Simulation summary

ordered Mg0.8Zn0.2Se (#160) by mBEEF => average volume per atom 25.6 Å^3/atom